Simulation summary

scalar-relativistic r2SCAN gives an isolated pair of neutral Be and Zn atoms (lowest electronic state found, positive if the Zn end is positive) a μ at 0.8 Å separation of -0.66 D, a μ at 0.9 Å separation of -0.45 D, a μ at 1 Å separation of -0.38 D, a μ at 1.1 Å separation of 0.68 D, a μ at 1.2 Å separation of 0.78 D and a μ at 1.3 Å separation of 0.84 D.

r2SCAN + harmonic transition-state theory predicts that C migration by the interstitial mechanism in IrSi [Pnma] (in the fastest direction, along [001], under 1 bar each of CH4 and H2, as if the solution stayed dilute and no compound formed) (remark: not checked against measurements) has a log10 permeability in atoms/(m·s) at 100 °C of -40.3, a log10 permeability in atoms/(m·s) at 400 °C of -9.9 and a log10 permeability in atoms/(m·s) at 800 °C of 4.4.

ωB97M-V/SMD//B3LYP-D4 gives the aqueous oxidation of the Si-Si bond of Si(OSiH3)2(SiH3)-SiH3 (a cluster model of silicon under its native oxide) by HO2⁻ (3 additional explicit water molecules, 1 M etchant, stepwise oxidation) (remark: this method missed its lab check; the change with temperature is unreliable; rough, as its top isn't a saddle) a Gibbs free energy of activation ΔG‡ at 80 °C for the greatest climb from the reactants or any previously reached minimum of 34.2 kJ/mol and a lg(k/s⁻¹) per bond from Eyring theory at 80 °C and c(etchant) = 1 mol/L of 7.8.

ωB97M-V//ωB97X-D3(BJ) predicts that gaseous As(iPr) (name: isopropylarsenic) (remark: not checked against measurements) has an AEA of 0.87 eV.

r²SCAN predicts that Mg substituting for W in amorphous WN (site-averaged) (remark: not checked against measurements; a learned potential made the glass; other atoms move most in some hops; some hops end in hardly any well; only 2 sites gave a value; sites were chosen for an easy hop of the host's atom) has a vacancy exchange barrier with a neighboring W vacancy of 0.08 eV and a relative activation energy for vacancy hopping vs W (barrier difference less binding) of -0.86 eV.

rev-vdW-DF2//r2SCAN+rVV10 predicts that the reaction Ru(EtCp)2 → C14H17Ru* + H* (by C-H scission; Ru(EtCp)2 = bis(ethylcyclopentadienyl)ruthenium) at a full inhibitor layer of pyridine (bound by pyridine → C5H4N* + ½ H2; 4.6 per nm²), less one molecule per cell, on bare Mo(110) (1.54 nm² cell) (remark: not checked against measurements; the inhibitors move aside, over an unknown barrier) has an energy of the transition state with respect to the separated reactants of 0.33 eV, a transition-state energy relative to the adsorbed state of 1.13 eV, a change in transition-state energy due to the inhibitor (inhibited − uninhibited, most favorable site on each) of 3.03 eV and an energy of the adsorbed products relative to the separated reactants of -0.61 eV.

transition-state theory on optB88-vdW//r2SCAN+rVV10 gives the reaction O-H* + WCl5 → O-WCl4* + HCl at a full inhibitor layer of (dimethylamino)trimethylsilane (bound by SiMe3(NMe2) + H* → SiC3H9* + C2H7N; 2.7 per nm²) on OH-terminated amorphous Al2O3 (7.2 OH nm⁻²) (A = 1.11 nm², P = 10 Pa) (remark: not checked against measurements; from a constrained structure, not a true saddle; one patch of a glass that a learned potential made; the slab has a lower form; with estimated vibrations) a log10 of the net rate per site in s⁻¹ at 250 °C, ignoring competing reactions of -7.1, a log10 of the net rate per site in s⁻¹ at 400 °C, ignoring competing reactions of -5.6 and a log10 of the net rate per site in s⁻¹ at 550 °C, ignoring competing reactions of -4.6.

HSE06 on r2SCAN geometries gives an O atom (neighbours In at 2.06 Å (which has 4 O), In at 2.09 Å (5 O), In at 2.25 Å (6 O), In at 2.54 Å (7 O); 2.5 Å from the defect) at an O vacancy holding one H (charge +1; as H on metal; the missing O was bonded to 3 In; nearest metals In at 2.1 Å, In at 2.1 Å, In at 2.6 Å, In at 3.3 Å and Zn at 3.5 Å) in non-crystalline In–Ga–Zn oxide with [In]:[Ga]:[Zn] = 2:1:2 (remark: such values missed their lab check; a learned potential made the glass) an oxygen-17 quadrupolar coupling C_Q of 3.05 MHz and an EFG tensor asymmetry of 0.53.

r²SCAN predicts that a Zn atom (bonded to 4 O; 3.48 Å from the defect) at an O vacancy holding two H (charge 0; as two H on metals; the missing O was bonded to 2 In, 1 Ga and 1 Zn; nearest metals In at 2.1 Å, Zn at 2.2 Å, Ga at 2.3 Å, In at 2.6 Å and Zn at 3.0 Å) in glassy InGaZnO4 (remark: not checked against measurements; a learned potential made the glass; with the core hole its sign may differ) has an initial-state Zn 1s core-level shift (CLS) from the mean Zn binding energy in the defect-free film of 0.36 eV and a Zn 1s BE shift (initial state only, same atom, defective minus pristine) of -0.01 eV.

HSE06 (partly with r2SCAN force constants) + T-matrix and Boltzmann transport gives a zinc atom occupying a gallium lattice site (Zn_Ga) in monoclinic Ga2O3 (q = -1 defects at 1x10^20 cm^-3 on fourfold (tetrahedral) Ga sites, ignoring scattering from mobile carriers) (remark: the same calculation in r2SCAN missed its lab check on dopants that give free carriers; the longest shear waves are probably too slow) an average phonon-defect relaxation rate 1/τ at 1 THz, mass mismatch only of 0.00030 ns⁻¹.

DD-PBE0 gives H_i in amorphous In2O3 (remark: a learned potential made the glass; leaves out levels buried in the valence band) a σ(occupied KS H level) over sites, q = -1 of 0.15 eV.

rev-vdW-DF2 gives loss of one I atom from adsorbed SiI3N(CH3)2 to the surface, forming SiI2N(CH3)2* and I*, on Si-terminated MoSi2(112) in the tetragonal phase (remark: this method missed its lab check) an activation energy from the adsorbed reactant of 0.22 eV and an Ea,app (from the gas-phase reactant) of -0.97 eV.

LAK on r2SCAN geometries gives the R3m phase of InGaZnO4 with antimony impurities occupying 6.25% of the indium lattice sites (7.7×10²⁰ per cm³) (periodically doped crystal, Ga and Zn segregated by layer, neutral dopants, cell held at the pristine r2SCAN size and shape, no spin-orbit interaction) (remark: not checked against measurements) a calculated mean energy of the Sb s level in the gap (above the valence band edge) of 1.62 eV, a calculated bottom of the Sb s level in the gap (above the valence band edge) of 1.56 eV, a calculated top of the Sb s level in the gap (above the valence band edge) of 1.66 eV, a filling of the Sb s level in the gap of 100 % and a share on Sb of the Sb s level in the gap of 32 %.

r²SCAN predicts that Ta [Im-3m] (under a constant hydrostatic tension of 2 GPa, in shear on (112) along [-1-11], other stresses relaxed, stress and strain counted from the hydrostatic state) (remark: past the first instability in r2SCAN) has a strain perpendicular to the slip plane at a shear strain of 17.5% of 0.9 %, a strain perpendicular to the slip plane at a shear strain of 19% of 1.0 %, a strain perpendicular to the slip plane at a shear strain of 21% of 1.1 % and a strain perpendicular to the slip plane at a shear strain of 24.5% of 1.5 %.

GGA-PBEsol predicts that Ag3BO3 [R32] (DFT-r2SCAN optimised crystal structure) (remark: the lattice has imaginary phonons at 295 K in one or more functionals) has a G/A (ballistic) across (0001) of 0.0990 ×10¹⁵ S/m², a G/A (ballistic) across (10-10) of 0.0853 ×10¹⁵ S/m², a G/A (ballistic) across (11-20) of 0.0856 ×10¹⁵ S/m² and a G/A (ballistic) across (10-11) of 0.0977 ×10¹⁵ S/m².

transition-state theory on rev-vdW-DF2//r2SCAN+rVV10 predicts that the reaction HfCl4 → HfCl3* + Cl* on surface-hydroxylated (-111)-oriented monoclinic HfO2 carrying 2.3 terminally bound and 2.3 bridged OH per nm² (A = 1.31 nm², P = 10 Pa) (remark: this method missed its lab check on sticking probabilities; a higher saddle may lie on the way; other bonds change too; the product can fall back, so it assumes a further step that takes 1 s) has a log10 of the net rate per site in s⁻¹ at 150 °C, ignoring competing reactions of -1.8, a log10 of the net rate per site in s⁻¹ at 250 °C, ignoring competing reactions of -1.5, a log10 of the net rate per site in s⁻¹ at 350 °C, ignoring competing reactions of -1.3 and a log10 of the net rate per site in s⁻¹ at 450 °C, ignoring competing reactions of -1.2.

r2SCAN ΔSCF on r2SCAN+rVV10 geometries gives a surface Ir atom (bonded to 9 Ir, and to Cl of the adsorbate; 1.2 Å below the adsorbate-free surface's top heavy atom; one of 2 alike) beside intact adsorbed SiHCl3 on Ir(111), with a quarter layer of O in fcc hollows (2×2) (coverage 0.98 per nm²) (remark: its lab check passed, but had no case like this; partly dissociated, with a bond stretched by over 18%; at best metastable, as a reacted form is lower) an EB(Ir 4f7/2) (EF = 0, calibrated to one experimental line) of 60.48 eV, a binding energy offset of the iridium 4f7/2 photoemission peak from the substrate's own peak of -0.33 eV, an initial-state contribution to the Ir 4f7/2 core-level shift relative to the substrate peak of -0.40 eV and a screening component of the substrate-referenced iridium 4f7/2 binding-energy shift of 0.07 eV.

r2SCAN on r2SCAN+rVV10 geometries gives a Ru atom (in C9H10O3Ru; bonded to 4 C and O, and to 2 Ru of the surface) of reacted tricarbonyl(2,3-dimethylbutadiene)ruthenium (split into C8H10O2Ru (on Ru) and CO (on Ru)) on pristine Ru(0001) (surface coverage 0.99 nm⁻²) (remark: other products may be lower) a Bader charge on Ru in the ground state of 0.64 e, a final-state partial charge on Ru from Bader analysis, including the charge of the core hole of 0.26 e and an extra electrons in the adsorbate's Bader volumes with the core hole relative to the ground state (overestimate of charge transfer) of 1.04.

scalar-relativistic ωB97M-V gives an isolated pair of neutral Sc and Tl atoms (lowest electronic state found, head-on collision, by centre-of-mass energy) (remark: not checked against measurements) a distance of closest approach at 300 eV of 0.886 Å, a distance of closest approach at 1000 eV of 0.646 Å and a distance of closest approach at 3000 eV of 0.457 Å.

PBEsol ΔSCF on r2SCAN+rVV10 geometries predicts that a surface Y atom (bonded to 4 O and 3 F; 1.3 Å below the surface's top heavy atom; one of 8 alike) of fluorinated bixbyite Y2O3(111) slab with 9.3 F atoms per nm² of surface (remark: its lab check passed, but had no case like this; one of several forms of this termination; less sure for a transition metal in a compound) has a binding energy offset of the yttrium 3d5/2 photoemission peak from the substrate's own peak of 1.10 eV.

transition-state theory on HSE06-D3(BJ)//r2SCAN+rVV10 gives the reaction Ge2H6(g) → GeH3* + GeH3* (dissociative adsorption; the two halves go to facing atoms of two dimer rows) at whichever two nearby dimer atoms give the lowest path (bare Si and bare Si) on clean strained Si(001)-(2×1), ε∥ = −3.0% (cell cross-section 2.22 nm² parallel to the surface) (remark: r2SCAN+rVV10 missed its lab check on barriers; a state with two lone dangling bonds may have a lower, spin-polarized form) a log10 of the rate coefficient in s⁻¹ for crossing the barrier out of the adsorbed state at 800 °C of 9.6 and a log10 of the rate coefficient in s⁻¹ for crossing the barrier out of the adsorbed state at 1000 °C of 10.1.

B2GP-PLYP-D3(BJ)//ωB97X-D3(BJ) gives gaseous WH2F⁺ (triplet, cation of: fluorodihydridotungsten) (remark: the singlet is spin-contaminated, so the true gap is probably about twice this) an electronic energy of the singlet state with respect to the triplet state of 0.37 eV.

scalar-relativistic PBE0 predicts that an isolated pair of neutral Li and Bi atoms (lowest electronic state found, head-on collision, by centre-of-mass energy) (remark: not checked against measurements; lacks spin-orbit coupling, which matters here) has a distance of closest approach at 1 eV of 1.894 Å, a distance of closest approach at 3 eV of 1.708 Å, a distance of closest approach at 10 eV of 1.386 Å, a distance of closest approach at 30 eV of 1.090 Å and a distance of closest approach at 100 eV of 0.806 Å.

HSE06-D3//r2SCAN+rVV10 predicts that Zr(NMe2)4 adsorbed on β-Si3N4(0001) with 6.0 F and 6.0 NH per nm² (coverage 0.67 per nm², reacted: split into ZrC6H18N3F (with F from the surface, unbound) and C2H6N (on Si), 1 Zr-N bond opened) (remark: not checked against measurements; other products may be lower) has an adsorption energy of the reacted state relative to the gas-phase molecule (negative if exothermic) of -1.54 eV.

rev-vdW-DF2 on r2SCAN+rVV10 geometries gives the reaction Si-C + NH3 → Si-NH2 + H-C of one molecule with one Si-C bond in hydrogenated amorphous silicon carbonitride (a-SiCN:H, 21 at.% H, Si46N32C26H28 cell) (single site chosen for a low-energy product: bond length 1.91 Å, Si under attack with 2 N and 2 C neighbors, departing C with 1 H and 3 Si neighbors and angles to the bond of 84°, 114° and 122°) (remark: not checked against measurements; the glass is a bond-switching model; this glass's gap and easiest reactions may be those of defects) a reactant complex energy with respect to the isolated molecule and the empty glass of 0.60 eV.

LAK on r2SCAN geometries predicts that the R3m phase of InGaZnO4 with hafnium impurities occupying 4% of the gallium lattice sites (4.9×10²⁰ per cm³) (periodically doped crystal, Ga and Zn segregated by layer, neutral dopants, cell held at the pristine r2SCAN size and shape, no spin-orbit interaction) (remark: the same calculation in HSE06 missed its lab check) has a calculated energy gap change due to doping, between the band edges of host character of 0.032 eV.

B3LYP-D4/C-PCM predicts that the intermediate in the aqueous oxidation of the Ge-H bond of Ge(OH)3-H by HO2⁻ (3 further explicit waters, etchant at 1 mol/L, multistep oxidation; at this point: adduct) has a germanium–hydrogen separation along the bond to the leaving group of 1.539 Å.

PBEsol on rescaled r2SCAN geometries gives a free-standing 1.12 nm thick (110) film of W [Im-3m] (5 atomic layers, 300 K, current along [1-1-1]) (remark: not checked against measurements) a Sharvin conductance per width GSh/W at a Fermi-level offset of -0.2 eV of 16.3 G₀/nm, a Sharvin conductance per width GSh/W at a Fermi-level offset of -0.1 eV of 16.6 G₀/nm, a Sharvin conductance per width GSh/W at a Fermi-level offset of +0.1 eV of 19.4 G₀/nm and a Sharvin conductance per width GSh/W at a Fermi-level offset of +0.2 eV of 20.7 G₀/nm.

rev-vdW-DF2 gives atomic C adsorbed on Sc/Si-terminated ScSi(010) (axes c < a < b) a d_min(C–Si), adsorbate C to surface Si of 1.89 Å and a d_min(C–Sc), adsorbate C to surface Sc of 2.09 Å.

r²SCAN predicts that near-interface As_In in an Al2O3/InAs(001) stack with an In-terminated InAs surface (6.8 Å into the InAs from interface 1, the upper cation-terminated (001) face of InAs against Al2O3, at a site bonded to 4 As) (remark: one site in one model; the same calculation in HSE06 missed its lab check) has an effective correlation energy U_eff at charge state +1 of 0.07 eV and an effective correlation energy U_eff at charge state 0 of 0.94 eV.

scalar-relativistic CCSD(T) gives an isolated pair of neutral F and Cs atoms (lowest electronic state found, head-on collision, by centre-of-mass energy) (remark: not checked against measurements) a distance of closest approach at 1000 eV of 0.4934 Å and a distance of closest approach at 3000 eV of 0.3255 Å.

PBE0-D3(BJ) gives gaseous Fe(C2H4)(CO)4 a dipole moment of 1.43 D, an E(HOMO) of -6.96 eV, a calculated HOMO-LUMO separation of 5.92 eV, a zero-point vibrational energy of 235.8 kJ/mol, a S° at T = 298 K of 441 J/(mol K) and a harmonic vibrational frequency of the most intense IR band of 2121 cm^-1.